Calculated properties

With GGA-PBE, we obtain for CdHgZnS3 (space group #156) (+1% biaxial strain in the (0001) plane) an E(ε) − E(0) of 1.251 meV per atom and a mean in-plane stress (negative in compression) of 0.956 GPa.
With SevenNet-0 (machine-learned potential), we obtain for ZnSiSb2 (space group #156) (+2.4% uniaxial strain along [0001]) an E(ε) − E(0) of 2.736 meV per atom and a uniaxial stress (tension positive) of 1.268 GPa.
Calculations on Al5As4Sb (space group #160) (+1.6% uniaxial strain along [0001]) with GFN1-xTB (tight binding) yield an E(ε) − E(0) of 1.708 meV per atom and a uniaxial stress (tension positive) of 1.512 GPa.
Calculations on Ru2NiAl3 (space group #65) (-1.5% biaxial strain in the (001) plane) with GGA-PBEsol yield an E(ε) − E(0) of 7.177 meV per atom and a mean in-plane stress (negative in compression) of -5.947 GPa.
Calculations on lead zirconate (PbZrO3) (space group #38) (+0.75% uniaxial strain along [010]) with PET-OMat-S (machine-learned potential) yield an E(ε) − E(0) of 0.476 meV per atom and a uniaxial stress (tension positive) of 1.311 GPa.
With r²SCAN, we obtain for a two-dimensional (2D) nanosheet of CdBrI (+1.6% biaxial strain in its plane) an E(ε) − E(0) of 2.917 meV per atom and a mean normal membrane stress (tension positive) of 0.580 N/m.
Calculations on zinc chromite (ZnCr2O4) (space group #227) (+2.4% biaxial strain in the (001) plane, other dimensions held) with rigid-ion Morse (force field) (remark: not the ground state) yield an E(ε) − E(0) of 15.22 meV per atom and a mean in-plane stress (negative in compression) of 9.189 GPa.
With PET-MAD-S 1.6 (machine-learned potential), we obtain for lithium niobite (LiNbO2) (space group #194) (-2% biaxial strain in the (11-20) plane) an E(ε) − E(0) of 7.529 meV per atom and a mean in-plane stress (negative in compression) of -6.621 GPa.
With PW91, we obtain for MgCdZn2O4 (space group #8) (+3% uniaxial strain along [010]) an E(ε) − E(0) of 3.193 meV per atom and a uniaxial stress (tension positive) of 2.502 GPa.
Calculations on SnGeSi4N8 (space group Pm) (-0.5% biaxial strain in the (001) plane) with MACE-MPA-0 (machine-learned potential) yield an E(ε) − E(0) of 0.611 meV per atom and a mean in-plane stress (negative in compression) of -1.632 GPa.
Calculations on tetragonal CsAuCl3 perovskite (space group I4/mmm) (+1.6% uniaxial strain along [001]) with GGA-PBEsol yield an E(ε) − E(0) of 0.572 meV per atom and a uniaxial stress (tension positive) of 0.482 GPa.
With PET-OMAD-S (machine-learned potential), we obtain for Ti2SeS (space group Imm2) (-1.5% biaxial strain in the (100) plane) an E(ε) − E(0) of 6.425 meV per atom and a mean in-plane stress (negative in compression) of -4.483 GPa.
Calculations on germanium nitride (Ge3N4) (space group #159) (-2.4% biaxial strain in the (0001) plane, other dimensions held) with r²SCAN yield an E(ε) − E(0) of 20.58 meV per atom and a mean in-plane stress (negative in compression) of -11.52 GPa.
With SevenNet-0 (machine-learned potential), we obtain for VTaGe4 (space group Pmc21) (-1% uniaxial strain along [001]) an E(ε) − E(0) of 0.565 meV per atom and a uniaxial stress (tension positive) of -1.059 GPa.
With MACE-MPA-0 (machine-learned potential), we obtain for Li6S2HI (space group #5) (-3% biaxial strain in the (001) plane) an E(ε) − E(0) of 5.354 meV per atom and a mean in-plane stress (negative in compression) of -1.550 GPa.
With GGA-PBEsol, we obtain for δ-tungsten mononitride (+1.6% biaxial strain in the (0001) plane) (remark: doubtful) an E(ε) − E(0) of 10.18 meV per atom.
Calculations on RbLuSe2 (space group #166) (+1.5% uniaxial strain along [0001]) with GGA-PBEsol yield an E(ε) − E(0) of 1.303 meV per atom and a uniaxial stress (tension positive) of 0.945 GPa.
With PET-MAD-S 1.6 (machine-learned potential), we obtain for Na2MgZnAs2 (space group P-4m2) (+2% biaxial strain in the (001) plane) an E(ε) − E(0) of 4.625 meV per atom and a mean in-plane stress (negative in compression) of 1.686 GPa.
Calculations on manganese pyrophosphate (Mn2P2O7) (space group #14) (-1.6% biaxial strain in the (001) plane) with MACE-MPA-0 (machine-learned potential) (remark: not the ground state) yield an E(ε) − E(0) of 3.028 meV per atom and a mean in-plane stress (negative in compression) of -2.585 GPa.
Calculations on CdZnTe2 (space group #160) (+2% uniaxial strain along [11-20], other dimensions held) with MACE-MPA-0 (machine-learned potential) yield an E(ε) − E(0) of 2.492 meV per atom and a uniaxial stress (tension positive) of 1.179 GPa.
With DFT-LDA, we obtain for PbTiS3 (space group #160) (+3% uniaxial strain along [11-20]) an E(ε) − E(0) of 5.095 meV per atom and a uniaxial stress (tension positive) of 2.509 GPa.
Calculations on beryllium chloride (BeCl2) (space group #164) (+1.6% uniaxial strain along [1-100]) with PBE+D3(BJ) yield an E(ε) − E(0) of 1.097 meV per atom and a uniaxial stress (tension positive) of 1.223 GPa.
Calculations on WReO6 (space group #123) (-2.4% biaxial strain in the (001) plane) with SevenNet-0 (machine-learned potential) yield an E(ε) − E(0) of 35.25 meV per atom and a mean in-plane stress (negative in compression) of -17.97 GPa.
Calculations on TaWC2 (space group #25) (-1% biaxial strain in the (001) plane) with PET-OMAD-S (machine-learned potential) yield an E(ε) − E(0) of 4.612 meV per atom and a mean in-plane stress (negative in compression) of -6.902 GPa.
Calculations on SnWO5 (space group #6) (-2.4% uniaxial strain along [001]) with SevenNet-l3i5 (machine-learned potential) yield an E(ε) − E(0) of 2.419 meV per atom and a uniaxial stress (tension positive) of -2.241 GPa.
Calculations on Pb4SnSe5 (space group #139) (+1.5% shear strain between [100] and [001]) with GGA-PBEsol yield an E(ε) − E(0) of 0.326 meV per atom and a shear component of the stress tensor of 0.250 GPa.
With PET-OMAD-S (machine-learned potential), we obtain for monoclinic HfO2 (space group P21/c) (-3% uniaxial strain along [010]) an E(ε) − E(0) of 7.617 meV per atom and a uniaxial stress (tension positive) of -6.851 GPa.
Calculations on alpha-LiAlO2 (space group R-3m) (-1% uniaxial strain along [0001]) with GGA-PBEsol yield an E(ε) − E(0) of 0.568 meV per atom and a uniaxial stress (tension positive) of -2.383 GPa.
Calculations on MgZnO2 (space group #156) (+3% biaxial strain in the (0001) plane) with rigid-ion Morse (force field) (remark: doubtful: it relaxed to a cell whose proportions differ from the given one's by over 8%) yield an E(ε) − E(0) of -4.835 meV per atom and a mean in-plane stress (negative in compression) of -11.06 GPa.
Calculations on a two-dimensional (2D) nanosheet of molybdenum disulfide (MoS2) (-0.8% uniaxial strain in its plane, at right angles to a shortest lattice vector) with GGA-PBE yield an E(ε) − E(0) of 0.835 meV per atom and a uniaxial stress as force per unit width (positive for tension) of -1.010 N/m.
Calculations on TiSn2S5Se (space group #156) (+2.25% uniaxial strain along [0001], other dimensions held) with MACE-MPA-0+D3(BJ) (machine-learned potential) yield an E(ε) − E(0) of 1.140 meV per atom and a uniaxial stress (tension positive) of 0.728 GPa.
Calculations on zinc-blende ZnSe (space group #216) (+3% biaxial strain in the (001) plane) with r²SCAN yield an E(ε) − E(0) of 9.128 meV per atom and a mean in-plane stress (negative in compression) of 2.244 GPa.